| Crystal | Method | Surface free energy [J m⁻²] | Clearing threshold in Δμ [eV] | Distance in Δμ to the closest phase boundary [eV] |
|---|---|---|---|---|
| Sn in Si(001) at −3% strain under Sb at Δμ = −0.39 eV | VASP (PBE) | 0.774 | -0.811 | 0.42 |